Calculated properties

Crystal & Symmetry & System & Method & Remark & Result \\
\hline
Zn₂InNbN₄ (zinc indium niobium nitride) & I-42m & - & r2SCAN+rVV10 & - & calculated band gap 2.20 eV \\
PtGaSe & Pmn21 & - & r²SCAN & - & density 9.92 g/cm³; cohesive energy 4.18 eV/atom; states at Fermi level 0.42 per eV per atom \\
ZnBe3Te4 & P63mc & - & r2SCAN+rVV10 & - & net moment 0.00 μB per atom \\
Li₃YIn₂S₆ (lithium yttrium indium sulfide) & C2/m & (131)-oriented surface, against: water & band alignment (HSE06, as a correction to r2SCAN+rVV10) & about 1.0 eV more on a face of like energy & margin for making hydrogen at pH 7 by HSE06 0.90 eV \\
Mg₆IrV₁₁O₃₆ (magnesium iridium vanadium oxide) & Cm & - & r²SCAN & - & density 4.04 g/cm³; energy above competing phases 40 meV/atom; cohesive energy 5.69 eV/atom \\
ordered ZnTe₀.₈Se₀.₂ & I-4 & - & HSE06 & - & calculated band gap 2.21 eV \\
Pr₃Ta₃N₈ (praseodymium tantalum nitride) & P2₁/c & (31-1)-oriented surface & r²SCAN & perhaps lowered by a distortion & surface energy 1.36 J/m² \\
GaTeCl & Pnnm & - & r²SCAN & - & shear modulus 12 GPa; Young's modulus 28 GPa \\
Mn₂FeRu₅ intermetallic & Amm2 & - & r²SCAN & - & volume 13.3 Å³ per atom \\
HfSnO4 & P2/c & - & r²SCAN & - & density 8.27 g/cm³; energy above competing phases 29 meV/atom; cohesive energy 6.30 eV/atom \\
Ti₂In₂O (titanium indium oxide) & P-3m1 & - & r2SCAN+rVV10 & - & density 6.94 g/cm³; energy above competing phases 226 meV/atom; cohesive energy 4.68 eV/atom; states at Fermi level 0.73 per eV per atom \\
GdCrO4 & I41/amd & - & r²SCAN & - & bulk modulus 131 GPa \\